Q: What does DFT-r2SCAN give for Ca3ScTi2O9 (space group P-3m1) (remark: doubtful)?
A: The density of states within about 0.4 eV of the Fermi energy is 0.385 states/eV per atom.

Q: What does r2SCAN+SOC give for a neutral nitrogen-on-carbon antisite (next to 3 Ti and 3 W) in WTi4C4N (space group R-3m) (periodic cell with 40 atoms)?
A: The density of states within about 0.4 eV of the Fermi energy is 0.269 states/eV per atom.

Task: estimate the DFT-r2SCAN result for neutral hydrogen in an interstitial position in CoCN2 (cobalt cyanamide) (space group P6_3/mmc) (periodic cell with 32 atoms).
Answer: density of states within about 0.4 eV of the Fermi energy 0.180 states/eV per atom, electron spin polarization in an energy window around E_F -52.59 %, total spin magnetic moment of the cell 8.995 Bohr magnetons and largest single-site spin moment (m_max) 2.242 Bohr magnetons

Q: What does DFT (LDA) give for a neutral La vacancy in MgLa2Ni4Sb3 (space group P-4m2) (30-atom cell)?
A: The density of states within about 0.4 eV of the Fermi energy is 0.621 states/eV per atom.

Q: What does r2SCAN+D3(BJ) give for In7AsSb6 (space group R3m)?
A: The density of states within about 0.4 eV of the Fermi energy is 0.060 states/eV per atom.

Task: estimate the r2SCAN+D3(BJ)-ATM result for a neutral missing indium atom (site 2 of 4) in In9Sc2Ca (space group P4/mmm) (periodic cell with 24 atoms) (remark: doubtful).
Answer: density of states within about 0.4 eV of the Fermi energy 0.458 states/eV per atom

Q: What does DFT-r2SCAN give for a neutral missing sulfur atom (6-fold site) in SnNb6S8 (space group P-3) (periodic cell with 30 atoms) (remark: doubtful)?
A: The density of states within about 0.4 eV of the Fermi energy is 0.227 states/eV per atom.

Task: estimate the DFT-PBEsol result for tungsten substituting for titanium in perovskite TiYO3 (on 1 of 8 sublattice sites) (remark: doubtful: the moment doesn't fit the electron count, so bands are partly filled on this k-mesh).
Answer: density of states within about 0.4 eV of the Fermi energy 0.408 states/eV per atom, electron spin polarization in an energy window around E_F 45.41 %, total spin magnetic moment of the cell 4.352 Bohr magnetons and largest single-site spin moment (m_max) 0.616 Bohr magnetons

Q: What does DFT-PBEsol give for carbon substituting for oxygen (next to 1 Rh) in Rh2CaBa3O9 (space group P-3m1) (on 1 of 18 sublattice sites)?
A: The density of states within about 0.4 eV of the Fermi energy is 0.420 states/eV per atom, the electron spin polarization in an energy window around E_F is -35.97 %, the total spin magnetic moment of the cell is 5.985 Bohr magnetons and the largest single-site spin moment (m_max) is 0.975 Bohr magnetons.

Task: estimate the DFT-r2SCAN result for a neutral missing aluminum atom (next to 6 Al, 2 Cu and 2 Pt) in Al10Cu2Pt3 (space group I4/mmm) (periodic cell with 30 atoms).
Answer: density of states within about 0.4 eV of the Fermi energy 0.352 states/eV per atom

Task: estimate the rMS-RPBEl result for FeAl9Ag2Ti4 (space group Cmmm) (intermediate pair configuration).
Answer: density of states within about 0.4 eV of the Fermi energy 0.468 states/eV per atom, electron spin polarization in an energy window around E_F -4.29 %, total spin magnetic moment of the cell 3.957 Bohr magnetons and largest single-site spin moment (m_max) 2.394 Bohr magnetons

Q: What does HSE12s give for palladium substituting for ruthenium in CoRu2 (space group P-3m1) (on 1 of 18 sublattice sites)?
A: The density of states within about 0.4 eV of the Fermi energy is 0.521 states/eV per atom, the electron spin polarization in an energy window around E_F is -2.79 % and the largest single-site spin moment (m_max) is 2.626 Bohr magnetons.